Calculated properties

Formula, Case, Method, Remark, Ground-state Bader charge of Cl [e], "Final-state Bader charge of Cl, including the core-hole charge [e]", "Screening electrons gained by the adsorbate with the core hole (Bader count, which overstates charge transfer)"
AlN(101̄0) (clean surface), "Cl atom (bonded to Al, and to Al of the surface) of intact adsorbed AlMe2Cl, adsorption density 1.08 nm⁻²", r²SCAN on r²SCAN+rVV10 geometries, "at best metastable, as a reacted form is lower", -0.86, -0.07, 0.16